First-principles data

Within r2SCAN ΔSCF on r2SCAN+rVV10 geometries, a C atom (bonded to H and 2 C; one of 5 alike) of intact adsorbed aniline on clean (001)-oriented monoclinic HfO2 surface (areal coverage of 0.95 per square nanometer) (remark: its lab check passed, but had no case like this; the surface is metastable, as it has a lower form) is found to have an E_B(C 1s) (adsorbate-free surface E_vac = 0, calibrated to one experimental line) of 290.32 eV.
A C atom (bonded to 3 H and C; one of 2 alike) of intact adsorbed acetone on clean Ir(111) surface (areal coverage of 0.98 per square nanometer) was studied in r2SCAN ΔSCF on r2SCAN+rVV10 geometries, where its E_B(C 1s) (E_F = 0, calibrated to one experimental line) equals 284.72 eV.
Within r2SCAN ΔSCF on r2SCAN+rVV10 geometries, a C atom (bonded to 3 H and Si; one of 2 alike) of intact adsorbed SiMe2(NMe2)2 on clean (001) face of TiSi2 in the C54 structure (areal coverage of 0.64 per square nanometer) (remark: its lab check passed, but had no case like this; the thin slab distorts; the surface is metastable, as it has a lower form; the hole is probably overscreened in this small cell) is found to have an E_B(C 1s) (E_F = 0, calibrated to one experimental line) of 285.15 eV.
Within r2SCAN ΔSCF on r2SCAN+rVV10 geometries, a C atom (bonded to F and 2 C, and to Si of the surface; one of 2 alike) of intact adsorbed hexafluorobutadiene on clean Si(100)-p(2×2) with buckled dimers (areal coverage of 0.85 per square nanometer) (remark: its lab check passed, but had no case like this) is found to have an E_B(C 1s) (adsorbate-free surface E_vac = 0, calibrated to one experimental line) of 291.14 eV.
Within r2SCAN ΔSCF on r2SCAN+rVV10 geometries, a C atom (bonded to 2 H and 2 C; C-C 1.52 Å) of intact adsorbed BuPO3H2 on dried non-crystalline SiO2 with strained, surface-exposed Si and free OH at an areal density of 1.4 nm⁻² (areal coverage of 0.69 per square nanometer) (remark: its lab check passed, but had no case like this; one small patch, and a learned potential made the glass; the surface is metastable, as it has a lower form; at best metastable, as a reacted form is lower) is found to have an E_B(C 1s) (adsorbate-free surface E_vac = 0, calibrated to one experimental line) of 291.17 eV.
A C atom (in CH3; bonded to 3 H, and to Ge of the surface) of reacted InMe3 (split into C2H6In (on Ge) and CH3 (on Ge)) on clean Ge(100)-p(2×2) with buckled dimers (areal coverage of 0.78 per square nanometer) was studied in r2SCAN ΔSCF on r2SCAN+rVV10 geometries (remark: its lab check passed, but had no case like this; other products may be lower), where its E_B(C 1s) (adsorbate-free surface E_vac = 0, calibrated to one experimental line) equals 288.59 eV.
A C atom (in C2H3O; bonded to O and C, and to Co of the surface) of reacted acetic acid (split into C2H3O (on Co and Si) and OH (on Si)) on uncovered (111) face of CoSi2 with a terminal silicon–cobalt–silicon trilayer (areal coverage of 0.91 per square nanometer) was studied in PBEsol ΔSCF on r2SCAN+rVV10 geometries (remark: its lab check passed, but had no case like this; other products may be lower), where its E_B(C 1s) (E_F = 0, calibrated to one experimental line) equals 285.28 eV.
A C atom (in C2H5; bonded to 3 H and C) of reacted GaEt3 (split into C4H10Ga (on Co) and C2H5 (on Co)) on clean Co(0001) surface (areal coverage of 1.19 per square nanometer) was studied in r2SCAN ΔSCF on r2SCAN+rVV10 geometries (remark: its lab check passed, but had no case like this; other products may be lower), where its E_B(C 1s) (E_F = 0, calibrated to one experimental line) equals 284.42 eV.